Calculated properties

Compound; Case; Functional; Remark; Result
decomposition of surface-bound CH3C(C)C(C)CHCHCC to surface-bound CH2C(C)C(C)CHCHCC and hydrogen adatom on Ru(0001); -; rev-vdW-DF2; not checked against measurements; reaction energy (each species adsorbed separately) -0.12 eV
the reaction N(CH3)3* → CH3N(CH2)CH3* + H* on Mo(110); -; optB88-vdW//rev-vdW-DF2; not checked against measurements; reaction energy (each species adsorbed separately) -0.63 eV
silicon (amorphous, hydrogenated, 10 at.% H, cell formula H12Si108); reaction Si-Si + NH3 → Si-NH2 + H-Si of one molecule with one Si-Si bond, at one 2.33 Å bond picked as typical, with the attacked Si bonded to 4 Si, and the leaving Si to 4 Si at angles of 98°, 99° and 102° to the bond; r²SCAN+rVV10; "this method missed its lab check on reaction energies; a learned potential made the glass; other bonds change too; some cells of the glass have a lower form"; reaction energy (from the free gas and the empty glass, negative if favourable) 1.42 eV
a-HfO2 with a surface OH coverage of 6.7 per nm²; "reaction O-H* + HfCp2Me2 → O-Hf(C5H5)2Me* + CH4 (HfCp2Me2 = bis(cyclopentadienyl)dimethylhafnium) at a full inhibitor layer of acetylacetone (enol) (bound by Hacac + OH* → C5H7O2* + H2O; 3.3 per nm²), less one molecule per cell,, 1.19 nm² cell"; HSE06-D3(BJ)//r²SCAN+rVV10; "not checked against measurements; one patch of a glass that a learned potential made"; reaction energy (from the separated reactants to the adsorbed products) 0.26 eV
bare W(110); "reaction F* + BF2* → BF3 (ligand's removal by a reducing agent's fragment; following BF3 → BF2* + F*; the grafted B is bonded to two W of the surface), 1.13 nm² cell"; r²SCAN+rVV10; not checked against measurements; "reaction energy (to the separated products) 0.80 eV; reaction energy (to the adsorbed products, before desorption) -0.11 eV; desorption energy of the gaseous product 0.92 eV"
reaction Al(N(CH3)2)2(iPr-amd)* → Al(N(CH3)2)(iPr-amd)* + N(CH3)2* on Al/Ni-terminated NiAl(110); iPr-amd: N,N'-diisopropylacetamidinate; r²SCAN+rVV10//rev-vdW-DF2; this method puts whole depositions too far uphill; reaction energy (each species adsorbed separately) -0.29 eV
a-SiO2 with a surface OH coverage of 4.1 per nm²; "reaction O-H* + Mo(NMe2)4 → O-Mo(NMe2)3* + HNMe2 (Mo(NMe2)4 = tetrakis(dimethylamido)molybdenum) at a full inhibitor layer of acetic acid (bound by AcOH + OH* → C2H3O2* + H2O; 3.4 per nm²), 1.45 nm² cell"; HSE06-D3(BJ)//r²SCAN+rVV10; "not checked against measurements; one patch of a glass that a learned potential made; the slab has a lower form"; "reaction energy (from the separated reactants to the adsorbed products) -0.06 eV; reaction energy (from the separated reactants to the separated products) 0.06 eV"
surface reaction CH2CHCH2(ads) → CH2CHCH(ads) + H(ads) on Co/Si-terminated CoSi(100) with 13.7 Si adatoms per nm²; 1.17 nm² cell; rev-vdW-DF2; "not checked against measurements; the surface itself rearranges; the layer rearranges into a higher form than its reference, and a lower one may exist"; reaction energy (each species adsorbed separately) 0.31 eV
MoCl2* → MoCl* + Cl* on the Mo/Si-terminated (110) surface of tetragonal MoSi2; -; rev-vdW-DF2; this method puts whole depositions too far uphill; reaction energy (each species adsorbed separately) 0.58 eV
clean (100)-oriented TiN surface; "reaction [C4H9S]* + MoF6 → F* + [C4H9S]MoF5 at a full inhibitor layer of butanethiol (bound by BuSH → C4H9S* + ½ H2; 5.6 per nm²), less one molecule per cell,, 1.78 nm² cell"; rev-vdW-DF2//r²SCAN+rVV10; "not checked against measurements; the reference layer relaxed to a lower form"; reaction energy (from the separated reactants to the separated products) 0.22 eV
c-[CCHCHCHCH]* → CHCHCHCHC* on Rh(111); -; optB88-vdW//rev-vdW-DF2; not checked against measurements; reaction energy (each species adsorbed separately) -0.51 eV
amorphous Si3N4, surface groups: 4.3 NH2/nm² + 4.3 NH/nm²; "reaction [C3H6Cl2Si]H* + RuO4 → [C3H6Cl2Si]ORuO2(OH)* at a full inhibitor layer of trichloro(propyl)silane (bound by Si(nPr)Cl3 + H* → SiC3H7Cl2* + HCl; 2.6 per nm²), less one molecule per cell,, 1.16 nm² cell"; r²SCAN+rVV10; "not checked against measurements; its edge-sharing tetrahedra may be unusually reactive; one patch of a glass that a learned potential made; the slab has a lower form"; reaction energy (from the separated reactants to the adsorbed products) -1.12 eV